DFT results

PET-OMat-S (machine-learned potential) run on rhombohedral NiAgCu₂ (112̄0) [R3̄m], 6.6 Å slab finished: surface formation energy = 1.33 J m-2
r2SCAN run on orthorhombic titanium monosilicide (010) [Cmcm], 9.3 Å slab finished: surface formation energy = 2.01 J m-2
SevenNet-0 (machine-learned potential) run on orthorhombic Rb₂AgVSe₄ (100) [Fddd], 7.4 Å slab finished: surface formation energy = 0.56 J m-2
MACE-MPA-0+D3(BJ) (machine-learned potential) run on PtS2 [Fd-3m], (001) surface, 5.0 Å film finished: surface formation energy = 1.06 J m-2
PBEsol run on MgNiO3 [Pnma], (001) surface, 7.3 Å film finished: surface formation energy = 1.47 J m-2
PBEsol run on Au4Cu2Zn3 [C2/m], (001) surface, 17.7 Å film finished: surface formation energy = 1.03 J m-2
PET-OMAD-S (machine-learned potential) run on orthorhombic Ti₂GaSi₃ (010) [Amm2], 7.1 Å slab finished: surface formation energy = 2.10 J m-2
HSE06 run on hexagonal ordered Ba₀.₅Sr₀.₅Au₂ (112̄0) [P6/mmm], 7.1 Å slab (remark: doubtful: it includes the strain energy of another functional's geometry) finished: surface formation energy = 0.69 J m-2
r2SCAN run on rhombohedral Co₅Pd₃ (112̄0) [R3m], 5.2 Å slab finished: surface formation energy = 1.88 J m-2
r2SCAN run on InGa2As3 [C2], (100) surface, 12.3 Å film finished: surface formation energy = 0.64 J m-2
LDA (VWN) run on tetragonal VMo₈ (110) [I4/mmm], 13.2 Å slab (remark: doubtful: it includes the strain energy of another functional's geometry) finished: surface formation energy = 3.17 J m-2
MACE-MPA-0 (machine-learned potential) run on orthorhombic Sc₄CP₂ (010) [Pbam], 5.2 Å slab finished: surface formation energy = 1.49 J m-2
HISS run on LaZnGa3 [P21/m], (001) surface, 5.7 Å film (remark: doubtful: it includes the strain energy of another functional's geometry) finished: surface formation energy = 0.65 J m-2
LDA run on monoclinic SrCF (010) [C2/m], 8.1 Å slab finished: surface formation energy = 0.89 J m-2
MACE-MPA-0 (machine-learned potential) run on MoSi2-type Au₂Al (100) [I4/mmm], 10.0 Å slab finished: surface formation energy = 1.06 J m-2
PET-MAD-S 1.6 (machine-learned potential) run on hexagonal Ti₆PtTe₂ (101̄0) [P6̄2m], 12.5 Å slab finished: surface formation energy = 1.31 J m-2
r2SCAN run on monoclinic MnAuO₃ (100) [P2₁/m], 13.3 Å slab (remark: not the ground state) finished: surface formation energy = 1.38 J m-2
BEEF-vdW run on RuPt [P4/nmm], (110) surface, 3.8 Å film (remark: doubtful: it includes the strain energy of another functional's geometry) finished: surface formation energy = 2.37 J m-2
HSE06 run on monoclinic ordered Sc₀.₂In₀.₈N (010) [Cm], 3.5 Å slab finished: surface formation energy = 1.27 J m-2
HSE06 run on rhombohedral CaHgBr₂ (112̄0) [R3̄m], 6.2 Å slab finished: surface formation energy = 0.19 J m-2
r²SCAN+rVV10 run on cubic YPo (001) [Fm3̄m], 6.2 Å slab finished: surface formation energy = 0.26 J m-2
PET-OMAD-S (machine-learned potential) run on tetragonal YRuSi (100) [P4/nmm], 18.7 Å slab finished: surface formation energy = 1.74 J m-2
LDA run on orthorhombic AgInTiS₃ (010) [Cmcm], 7.6 Å slab (remark: doubtful: it includes the strain energy of another functional's geometry) finished: surface formation energy = 0.54 J m-2
MS-B86bl run on tetragonal VMo (001) [P4/nmm], 12.2 Å slab (remark: doubtful: it includes the strain energy of another functional's geometry) finished: surface formation energy = 3.51 J m-2
r2SCAN run on Ti2Rh4Ni2B [I4/mmm], (101) surface, 17.7 Å film finished: surface formation energy = 2.37 J m-2
HISS run on β-TiCu₄ (100), 6.7 Å slab (remark: doubtful: it includes the strain energy of another functional's geometry) finished: surface formation energy = 1.86 J m-2
MACE-MPA-0 (machine-learned potential) run on VIr2Al8 [Immm], (001) surface, 5.5 Å film finished: surface formation energy = 1.77 J m-2
PBEsol run on tetragonal Ta₈Sn (100) [I4/mmm], 19.6 Å slab finished: surface formation energy = 3.13 J m-2
HSE06 run on monoclinic ordered Hf₀.₅Ti₀.₅Ni (010) [P2₁/m], 7.9 Å slab (remark: doubtful: it includes the strain energy of another functional's geometry) finished: surface formation energy = 2.22 J m-2
WC run on tetragonal cadmium cyanamide (110) [I4̄2d], 6.9 Å slab finished: surface formation energy = 0.29 J m-2
HSE06 run on NiCuSn6 [R-3], (11-20) surface, 9.3 Å film (remark: doubtful: it includes the strain energy of another functional's geometry) finished: surface formation energy = 0.54 J m-2
HISS run on hexagonal VIrGa (101̄0) [P6̄2m], 18.6 Å slab (remark: doubtful: it includes the strain energy of another functional's geometry) finished: surface formation energy = 2.84 J m-2